Simulation summary

monoclinic Mg4In8Sb3As in Cm / WC / formation energy from the elements: -0.09 eV/atom